MgAgSb [I-4c2], Nd on Ag's site, site 4a at 0 0 0.25 | r²SCAN with HSE06 band edges (remark: further charges may be stable; 4f levels left out) | charge-state transition level (2+/+) referenced to the VBM: 0.21 eV | charge-state transition level (2+/+) under the CBM: 0.09 eV